Calculated properties

r²SCAN predicts that Cd₄Co (space group No. 87) (+0.75% (001) biaxial strain) (remark: without LO-TO splitting) has a highest zone-center phonon of 204 cm-1. PBEsol predicts that tantalum monoxide (space group No. 129) (uniaxially strained by +1.2% along [001]) has a density of states within about 0.2 eV of the Fermi level of 0.616 states/eV per atom, a mean Fermi velocity of 4.156 10⁵ m/s, an energy relative to the unstrained cell of 1.224 meV/atom and a uniaxial stress, positive in tension of 2.435 GPa.